First-principles data

Q: What does DFT (r2SCAN) give for Mg_{Co} in Co₂ZrSi₂ (I4/mmm) (substituted fraction x = 1/10)?
A: The ΔE_sub is 2.25 eV.

Q: What does DFT (r2SCAN) give for V_{P}⁰ (6-fold site) in La₂Pd₄P₃ (C2) (supercell of 36 atoms)?
A: The density of states within about 0.4 eV of the Fermi energy is 0.312 states/eV per atom.

Q: What does TM give for the (010) surface of Hf₂ZrIrAu₂Al₃ (Amm2) (slab thickness = 11.6 Å)?
A: The density of states within about 0.2 eV of the Fermi energy is 0.547 states/eV per atom.

Task: estimate the PBEsol+DMFT result for V_{O}⁰ (site 2 of 4) in CaMnGe₂O₇ (C2) (supercell of 33 atoms).
Answer: maximum PM-phase persistent d-shell moment 3.830 Bohr magnetons and instantaneous d-shell moment (maximum over sites) 3.926 Bohr magnetons